Simulation summary

RPBE predicts that Co2Al13Cd (Amm2) has a DOS within ~0.4 eV of E_F of 0.419 states/eV per atom.

r²SCAN gives Ni2CuSn (P3m1) (-3% biaxial strain in the (0001) plane) a DOS within ~0.4 eV of E_F of 0.518 states/eV per atom, an energy difference ΔE with respect to the unstrained lattice of 25.32 meV per atom and a ⟨σ_∥⟩ (tension positive) of -10.65 GPa.

PBE+D3(BJ) gives ordered SnSSe0.75Te0.25 (P3m1) (+2% uniaxial strain along [11-20]) a DOS within ~0.4 eV of E_F of 0.160 states/eV per atom, an energy difference ΔE with respect to the unstrained lattice of 2.425 meV per atom and a σ (uniaxial, tension positive) of 1.592 GPa.

PBEsol gives ZrNbP (Pnma) (+2.4% biaxial strain in the (001) plane, other dimensions held) a DOS within ~0.4 eV of E_F of 0.450 states/eV per atom, an energy difference ΔE with respect to the unstrained lattice of 24.71 meV per atom and a ⟨σ_∥⟩ (tension positive) of 9.668 GPa.

RPBE gives Ag3CuAl8 (C222) (remark: doubtful) a DOS within ~0.4 eV of E_F of 0.306 states/eV per atom.

r²SCAN predicts that LiMnNbO4 (Imma) (remark: not the ground state) has a DOS within ~0.4 eV of E_F of 0.271 states/eV per atom, a spin polarisation of the electronic states near the Fermi level of 33.87 % and a maximum atom-resolved spin moment of 4.065 μB.

PBE gives Hf3CoNiSi3 (Amm2) (+1.6% biaxial strain in the (001) plane) a DOS within ~0.4 eV of E_F of 0.645 states/eV per atom, an energy difference ΔE with respect to the unstrained lattice of 5.735 meV per atom and a ⟨σ_∥⟩ (tension positive) of 3.347 GPa.

LAK predicts that Au2Ni2Pd2InGe (P3m1) (remark: doubtful) has a DOS within ~0.4 eV of E_F of 0.686 states/eV per atom.